Computed values

Task: estimate the r²SCAN result for Sb substituting for Ge in NbNiGe in I4/mmm (1 in 10).
Answer: density of states within about 0.4 eV of the Fermi level 0.619 states/eV per atom

Task: estimate the HSE12s result for the (1 1 0) surface plane of cubic Ra₂Si in #225 (11.4-Å-thick slab).
Answer: electron affinity 2.4 eV

Task: estimate the r2SCAN+D3(BJ)-ATM result for the (10-10) surface of Cu3Al in P63/mmc (8.9 Å film).
Answer: work function 4.6 eV

Task: estimate the HSEsol result for the (11-20) surface plane of hexagonal ordered CaCuAs₀.₅Sb₀.₅ in #187 (8.6-Å-thick slab) (remark: doubtful: this k-mesh is coarse for a metal).
Answer: ionization potential 4.3 eV

Q: What does vdW-DF-cx give for orthorhombic VMo₂WTe₈ in #25?
A: The density of states within about 0.4 eV of the Fermi level is 0.391 states/eV per atom, the spin polarisation near the Fermi level is -10.76 % and the largest spin moment on one atom is 0.690 μB.

Q: What does r2SCAN-L give for a neutral H interstitial in La3ScO in Pm-3m (35-atom cell, from the pure elements) (remark: doubtful: it includes the strain energy of another functional's geometry)?
A: The formation energy is -0.7 eV.

Task: estimate the r²SCAN result for Al-site Zn (site 2 of 4) in monoclinic Al₈NbHf₃ in #8 (site fraction 1/24).
Answer: lattice constant a 9.042 Å, lattice constant b 5.221 Å, lattice constant c 9.009 Å, mean distance from the doped site to its 6 nearest neighbours 2.575 Å and change in volume per atom -0.358 %

Q: What does GGA-PBEsol give for CaZn3Al in I4mm?
A: The formation energy is -0.2 eV per atom.

Task: estimate the GGA-PBEsol result for a freestanding sheet of ordered In₀.₅Al₀.₅S₀.₇₅Se₀.₂₅.
Answer: mean electron effective mass 0.82 electron masses

Q: What does HISS+SOC give for a (11-20) film of SrPtAs (about 11 Å thick (on the ordered crystal's own axes), with Ca for the outermost Sr)?
A: The density of states within about 0.2 eV of the Fermi level is 0.264 states/eV per atom.

Q: What does r²SCAN give for Se substituting for P in InGa3PAs3 in P3m1 (1 in 4)?
A: The lattice constant a is 4.073 Å, the lattice constant c is 13.33 Å, the mean distance from the doped site to its 4 nearest neighbours is 2.653 Å and the change in volume per atom is 1.860 %.

Task: estimate the HISS result for a neutral vacant Co site (site 2 of 3) in monoclinic NiCo₆Si₇ in #12 (28 atoms/cell).
Answer: density of states within about 0.4 eV of the Fermi level 0.151 states/eV per atom, spin polarisation near the Fermi level -4.79 %, net spin moment of the cell 8.804 μB and largest spin moment on one atom 1.238 μB

Task: estimate the r²SCAN result for monoclinic ordered Sr₀.₅Ca₁.₅YO₃ in #8.
Answer: density of states within about 0.4 eV of the Fermi level 0.190 states/eV per atom and energy of mixing from Ca2YO3 and Sr2YO3 in the P-3m1 structure 12.61 meV/atom

Task: estimate the GGA-PBEsol result for LaAgOSe in P4/nmm (remark: without LO-TO splitting).
Answer: highest zone-center phonon frequency 427 cm⁻¹

Q: What does GGA-PBEsol give for the (0 0 1) surface plane of tetragonal Ti₂Ge in #139 (7.1-Å-thick slab)?
A: The work function is 3.6 eV.

Task: estimate the r²SCAN result for a neutral Te-on-Sb antisite (next to 2 Se and 4 Te) in a sheet of Sb2SeTe2 (20-atom cell) (remark: doubtful).
Answer: net spin moment of the cell 0.333 μB and largest spin moment on one atom 0.097 μB

Task: estimate the LDA result for a neutral vacant P site (next to 6 Ir and 3 Mg) in trigonal IrMgP in #157 (27-atom supercell, referenced to the pure elements) (remark: doubtful: it includes the strain energy of another functional's geometry).
Answer: formation energy 0.3 eV

Task: estimate the r²SCAN result for cubic MoTi₃ in #225 (remark: doubtful).
Answer: net magnetic moment 0.7 μB per atom

Q: What does r²SCAN give for Cs2PdS2 in Cmc21?
A: The mean electron effective mass is 1.03 electron masses.

Q: What does HSE give for the (0 0 1) surface plane of monoclinic ordered Mg₀.₅Hg₀.₅O in #15 (8.0-Å-thick slab)?
A: The mean distance to the nearest neighbour is 1.998 Å, the distance between the film's outermost nuclei is 5.891 Å and the shortest distance between two atoms is 1.981 Å.

Q: What does HSE give for tetragonal TaSi₂ in #139?
A: The density of states within about 0.4 eV of the Fermi level is 0.236 states/eV per atom.

Task: estimate the HSE result for the (0 0 1) surface plane of tetragonal PtRh₂ in #139 (11.5-Å-thick slab) (remark: doubtful: it includes the strain energy of another functional's geometry).
Answer: surface energy 2.9 J/m²

Task: estimate the HSE result for a (110) film of La3RhAu (about 12 Å thick (on the ordered crystal's own axes)).
Answer: density of states within about 0.2 eV of the Fermi level 0.853 states/eV per atom

Q: What does r2SCAN+SOC give for the (1 0 0) surface plane of tetragonal Mo₄W₄Ta in #139 (18.9-Å-thick slab)?
A: The density of states within about 0.2 eV of the Fermi level is 0.647 states/eV per atom.